Computed values

zinc-blende gallium phosphide, tungsten replacing gallium, total magnetization (μB): 1 for q = 0, 0 for q = -1 | HSE (remark: such values missed their lab check) | emission linewidth at 0 K for electron capture by the 0 charge state: 0.12 eV | FWHM at 0 K of the luminescence from hole capture by a centre of charge -1: 0.12 eV
InAl7N8 in Cm, Sn on In's site, an ordered alloy, with the pure elements as reservoirs | r²SCAN with HSE06 band edges (remark: not checked against measurements) | ΔHf (EF = E_VBM + Eg/2): 0.06 eV | lowest-formation-energy charge state at midgap: 1 e
melt-quenched amorphous InGaZnO4 (quench rate 3 K/ps), O atom (bonded to 1 In, 1 Ga and 1 Zn; 3.85 Å from the defect) at interstitial H (charge -1; as H on metal; nearest metals Zn at 1.8 Å, Zn at 2.0 Å, Ga at 2.0 Å, Ga at 2.8 Å and Zn at 3.1 Å) | HSE06 on r²SCAN geometries (remark: such values missed their lab check; a learned potential made the glass; usually not the lowest form at this charge) | NQCC C_Q for ¹⁷O: 4.41 MHz
monoclinic HfO2 in P21/c, H on O's site, threefold O site, charge +1 | HSE | nearest-neighbor H–Hf distance: 2.09 Å | H–Hf stretching force constant for the nearest Hf atom: 1.4 eV/Å² | d(H–Hf) for the 2nd closest Hf atom: 2.16 Å | bond-stretching force constant between hydrogen and its 2nd closest hafnium atom: 0.0 eV/Å² | H–Hf distance (3rd nearest Hf atom): 2.18 Å | H–Hf bond-stretching force constant k (3rd closest Hf atom): 0.1 eV/Å²
fragmentation of ReCl into rhenium and chlorine atoms in the vapor phase | PBE0-D3(BJ)//ωB97X-D3(BJ) (remark: not checked against measurements; includes a large, rough spin-orbit shift; a ground state's spin is unsure) | BDE at 0 K: 3.49 eV
amorphous indium gallium zinc oxide with an atomic ratio of In:Ga:Zn = 3:1:1, O atom (bonded to 2 In, 1 Ga and 1 Zn at 1.94 to 2.23 Å), defect-free, melt-quenched sample 3 | LAK on r²SCAN geometries (remark: such values missed their lab check; a learned potential made the glass) | NQCC C_Q for ¹⁷O: 1.54 MHz
4H-silicon carbide in P63mc, diffusion of the Ge_Si-V_Si complex, path: the lowest for long-range travel within one plane, charge -2 | r²SCAN (remark: a rival form or path lies close; the pair may not be bound; not checked against measurements) | migration volume (positive if pressure raises the barrier): -0.9 Å3
amorphous indium gallium zinc oxide with an atomic ratio of In:Ga:Zn = 2:1:1, Ga atom (neighbours O at 1.86, 1.91, 1.95, 1.97 and 2.02 Å; H at 1.90 Å; nearest metal Zn at 2.86 Å; 1.9 Å from the defect) at interstitial H (charge 0; as H on metal; nearest metals Ga at 1.9 Å, Zn at 2.6 Å, Ga at 2.7 Å, Ga at 2.8 Å and In at 2.9 Å) | LAK on r²SCAN geometries (remark: a learned potential made the glass; this form is never the stable one in HSE06) | site-projected s spin magnetisation (PAW sphere): -0.012 electrons | atomic p spin population (PAW sphere): -0.008 electrons | local d spin magnetization in the PAW sphere: 0.028 electrons
the reaction CH3CNHCH3* → CH3CNHCH2* + H* on Ru(10-15) | r²SCAN+rVV10//rev-vdW-DF2 (remark: not checked against measurements) | reaction energy at infinite separation of the adsorbed species: -0.39 eV
H⁻ + P(O)H dissociation channel of isolated P(O)H2⁻ | ωB97M-V//ωB97X-D3(BJ) (remark: not checked against measurements) | E_diss at 0 K: 3.10 eV
a-GaZnO (Ga:Zn = 2:1), Ga atom (neighbours O at 1.82, 1.83, 1.86 and 1.93 Å; nearest metal Ga at 3.03 Å; 4.93 Å from the defect) at an O vacancy (charge +1; the missing O was bonded to 2 Ga and 1 Zn; nearest metals Ga at 1.9 Å, Zn at 2.0 Å, Ga at 2.2 Å, Ga at 3.2 Å and Ga at 3.5 Å) | HSE06 on r²SCAN geometries (remark: not checked against measurements; a learned potential made the glass; this method's Ga and In couplings were 30 to 70% too small in two measured radicals; the isotropic part lacks core polarization; this form is never the stable one in HSE06) | A_iso(⁶⁹Ga): 45.7 MHz | smallest-magnitude principal component of the ⁶⁹Ga HFC tensor: 43.7 MHz | intermediate-magnitude principal value of the ⁶⁹Ga hyperfine tensor: 44.3 MHz | ⁶⁹Ga hyperfine principal value (largest in magnitude): 49.1 MHz
magnesium (Mg) in I4/mmm | TASK (remark: not checked against measurements; the lattice has imaginary phonons at 295 K in one or more functionals) | G/A (ballistic) across (001): 0.786 ×10¹⁵ S/m² | G/A (ballistic) across (100): 0.782 ×10¹⁵ S/m² | G/A (ballistic) across (110): 0.787 ×10¹⁵ S/m² | G/A (ballistic) across (101): 0.783 ×10¹⁵ S/m² | G/A (ballistic) across (111): 0.784 ×10¹⁵ S/m² | average Sharvin conductance per unit area over all plane orientations: 0.782 ×10¹⁵ S/m²